Calculated properties

At the PET-MAD-S 1.6 (machine-learned potential) level, SnAu3CuSc in #160 (remark: doubtful: the cell and its end members may not have kept one structure) shows an energy of mixing from ScCu4Sn and ScAu4Sn in the F-43m structure of -44.06 meV/atom.